BEEF-vdW gives a neutral Y-on-Mg antisite in MgY3Zn4 (R-3m) (32-atom cell) a density of electronic states g(E) within roughly 0.4 eV on either side of the Fermi level of 0.723 states/eV per atom.
r2SCAN+SOC gives Ga$_{Sn}$ in PtAu$_{2}$Sn$_{3}$ (#167) (on 1 of 12 sublattice sites) a density of electronic states g(E) within roughly 0.4 eV on either side of the Fermi level of 0.364 states/eV per atom.
HISS predicts that Ti$_{10}$Ga$_{6}$C (#162) has a density of electronic states g(E) within roughly 0.4 eV on either side of the Fermi level of 0.561 states/eV per atom.
r²SCAN predicts that Sr$_{3}$Zn$_{8}$Ga$_{3}$ (#2) has a density of electronic states g(E) within roughly 0.4 eV on either side of the Fermi level of 0.385 states/eV per atom.
HSE predicts that In$_{Si}$ in orthorhombic palladium monosilicide (on 1 of 16 sublattice sites) has a density of electronic states g(E) within roughly 0.4 eV on either side of the Fermi level of 0.219 states/eV per atom.
GGA-PBEsol predicts that Al substituting for Sn (site 3 of 7) in Sn7Ge3Si4 (Cm) (1 in 21) has a density of electronic states g(E) within roughly 0.4 eV on either side of the Fermi level of 0.168 states/eV per atom.
BEEF-vdW gives V$_{Cu}^{×}$ in MgCu$_{4}$Zn$_{3}$ (#123) (32 atoms per supercell) a density of electronic states g(E) within roughly 0.4 eV on either side of the Fermi level of 0.260 states/eV per atom.
HSE gives Mn2CoS2O4 (Cm) a density of electronic states g(E) within roughly 0.4 eV on either side of the Fermi level of 0.111 states/eV per atom, a spin polarisation near the Fermi level of 52.23 % and a max. atomic spin moment m$_{s}$ of 2.919 Bohr magnetons.
HSE06+D3(BJ) gives Hf$_{3}$S$_{4}$Te$_{2}$ (#156) a density of electronic states g(E) within roughly 0.4 eV on either side of the Fermi level of 0.142 states/eV per atom.
DFT-LDA gives Ga$_{Al}$ (8-fold site) in Y$_{3}$Ru$_{2}$Al$_{9}$ (#71) (on 1 of 18 sublattice sites) a density of electronic states g(E) within roughly 0.4 eV on either side of the Fermi level of 0.420 states/eV per atom.
rVV10 gives Bi$_{Ta}$ (site 1 of 2) in 4Hb-tantalum diselenide (on 1 of 16 sublattice sites) (remark: doubtful: the cells may differ in a second way, such as a distortion that only some of them made, so their differences needn't come from the stated change) a density of electronic states g(E) within roughly 0.4 eV on either side of the Fermi level of 0.527 states/eV per atom.
DFT-LDA gives Y$_{3}$PAs$_{2}$ (#12) a density of electronic states g(E) within roughly 0.4 eV on either side of the Fermi level of 0.130 states/eV per atom.
HSE gives a neutral Ga-on-Au antisite in SrAu2ZnGa (I-4m2) (25-atom cell) a density of electronic states g(E) within roughly 0.4 eV on either side of the Fermi level of 0.391 states/eV per atom.
r²SCAN predicts that Fe$_{Co}$ (site 6 of 6) in Ru$_{3}$IrCo$_{3}$ (#156) (16.7% Fe substitution) has a density of electronic states g(E) within roughly 0.4 eV on either side of the Fermi level of 0.948 states/eV per atom, a spin polarisation near the Fermi level of -14.91 %, a net μ$_{spin}$ per cell of 12.04 Bohr magnetons and a max. atomic spin moment m$_{s}$ of 2.994 Bohr magnetons.
r²SCAN gives Hf$_{i}^{×}$ in Hf$_{5}$MoSi$_{4}$ (#83) (30 atoms per supercell) a density of electronic states g(E) within roughly 0.4 eV on either side of the Fermi level of 0.467 states/eV per atom.
r2SCAN+rVV10 predicts that WCo (P-1) has a density of electronic states g(E) within roughly 0.4 eV on either side of the Fermi level of 0.837 states/eV per atom.
GGA-PBEsol gives As$_{Si}$ in Mg$_{2}$LaSi$_{2}$ (#139) (6.25% As substitution) a density of electronic states g(E) within roughly 0.4 eV on either side of the Fermi level of 0.419 states/eV per atom.
r2SCAN+rVV10 gives a neutral Ba vacancy (site 1 of 3) in LiBa5Nb4O15 (R-3m) (25-atom cell) a density of electronic states g(E) within roughly 0.4 eV on either side of the Fermi level of 0.437 states/eV per atom.
HSE predicts that Ni$_{Ir}$ in D019 MoIr$_{3}$ (on 1 of 18 sublattice sites) has a density of electronic states g(E) within roughly 0.4 eV on either side of the Fermi level of 0.506 states/eV per atom.
r²SCAN predicts that a neutral Sn-on-Rh antisite in LaIrRhSnP (P4/nmm) (30-atom cell) has a density of electronic states g(E) within roughly 0.4 eV on either side of the Fermi level of 0.441 states/eV per atom.
r²SCAN gives Ga$_{Ta}^{×}$ (3-fold site) in Ta$_{5}$GaB$_{2}$ (#69) (32 atoms per supercell) a density of electronic states g(E) within roughly 0.4 eV on either side of the Fermi level of 0.438 states/eV per atom.
HSE gives La$_{8}$Ir$_{3}$Te$_{4}$Se (#166) a density of electronic states g(E) within roughly 0.4 eV on either side of the Fermi level of 0.574 states/eV per atom.
HSE gives HfMoS$_{2}$TeSe (#44) a density of electronic states g(E) within roughly 0.4 eV on either side of the Fermi level of 0.358 states/eV per atom.
HSE06+D3(BJ) predicts that La$_{Nb}$ in 2H-niobium disulfide (#194) (on 1 of 8 sublattice sites) has a density of electronic states g(E) within roughly 0.4 eV on either side of the Fermi level of 0.337 states/eV per atom.
GGA-PBEsol gives a vanadium substitutional on Cr in Cr$_{2}$InS$_{4}$ (#141) (on 1 of 8 sublattice sites) a density of electronic states g(E) within roughly 0.4 eV on either side of the Fermi level of 0.486 states/eV per atom, a spin polarisation near the Fermi level of 6.45 %, a net μ$_{spin}$ per cell of 23.41 Bohr magnetons and a max. atomic spin moment m$_{s}$ of 2.800 Bohr magnetons.
HSE predicts that O substituting for N (next to 6 Mo) in NbMo2CrN4 (P3m1) (1 in 16) (remark: doubtful: the cells may differ in a second way, such as a distortion that only some of them made, so their differences needn't come from the stated change) has a density of electronic states g(E) within roughly 0.4 eV on either side of the Fermi level of 0.366 states/eV per atom.
r²SCAN predicts that Nb$_{5}$Cr (#65) has a density of electronic states g(E) within roughly 0.4 eV on either side of the Fermi level of 1.213 states/eV per atom.
r²SCAN gives Ti$_{4}$Ir$_{7}$Si$_{6}$ (#229) a density of electronic states g(E) within roughly 0.4 eV on either side of the Fermi level of 0.675 states/eV per atom.
GGA-PBEsol predicts that V$_{Ti}^{×}$ (site 3 of 3) in Ti$_{4}$Mo$_{3}$Al$_{9}$ (#123) (32 atoms per supercell) has a density of electronic states g(E) within roughly 0.4 eV on either side of the Fermi level of 0.633 states/eV per atom.
OFR2 predicts that B2 CoAl (Pm-3m) has a density of electronic states g(E) within roughly 0.4 eV on either side of the Fermi level of 0.487 states/eV per atom.
r2SCAN+SOC gives Pb$_{Ga}$ in In$_{3}$GaNAs$_{3}$ (#1) (on 1 of 4 sublattice sites) a density of electronic states g(E) within roughly 0.4 eV on either side of the Fermi level of 0.109 states/eV per atom.
r2SCAN+SOC gives AgCu$_{2}$Al$_{4}$ (#166) a density of electronic states g(E) within roughly 0.4 eV on either side of the Fermi level of 0.271 states/eV per atom.